Calculated properties

- monoclinic HfO2 [P21/c], C on O's site next to Ca on Hf's site, charge 0, spin 1, on the O site with 3 Hf at a mean 2.08 Å, about C1 symmetry, nucleus: O with 3 Hf at 2.13 to 2.19 Å and 1 Ca at 2.36 Å, 2.79 Å from the atom with the most spin: DD-PBE0 on HSE06 geometries a_iso(¹⁷O) -6.75 MHz, anisotropic ¹⁷O hyperfine coupling constant b (A∥ = a + 2b) -2.03 MHz, e²qQ/h for ¹⁷O 1.38 MHz, atomic spin population (Voronoi partitioning) 0.033 electrons
- α-aluminum oxide [R-3c], O_i–La_Al pair, charge +1, spin 1/2, about C1 symmetry, nucleus: O with 4 Al at 1.86 to 2.02 Å, 2.34 Å from the atom with the most spin: DD-PBE0 on HSE06 geometries a_iso(¹⁷O) -21.8 MHz, anisotropic ¹⁷O hyperfine coupling constant b (A∥ = a + 2b) -14.5 MHz, e²qQ/h for ¹⁷O 2.06 MHz, atomic spin population (Voronoi partitioning) 0.080 electrons
- monoclinic ZrO2 [P21/c], Co on Zr's site, charge -2, spin 3/2, about C1 symmetry, nucleus: O with 2 Zr at 1.97 to 2.09 Å and 1 Co at 2.06 Å, 2.06 Å from the atom with the most spin: PBEsol on HSE06 geometries a_iso(¹⁷O) -14.3 MHz, anisotropic ¹⁷O hyperfine coupling constant b (A∥ = a + 2b) -3.02 MHz, e²qQ/h for ¹⁷O 0.73 MHz, atomic spin population (Voronoi partitioning) 0.066 electrons
- ordered Hf0.5Zr0.5O2 [Pc], W_Hf–La_Zr pair, polar orthorhombic phase, Hf and Zr in alternate (001) planes, charge 0, spin 1/2, about C1 symmetry, nucleus: O with 1 W at 1.94 Å, 1 Zr at 2.24 Å and 1 Hf at 2.25 Å, 1.94 Å from the atom with the most spin: PBEsol on HSE06 geometries a_iso(¹⁷O) 2.00 MHz, anisotropic ¹⁷O hyperfine coupling constant b (A∥ = a + 2b) -8.73 MHz, e²qQ/h for ¹⁷O 3.40 MHz, atomic spin population (Voronoi partitioning) 0.066 electrons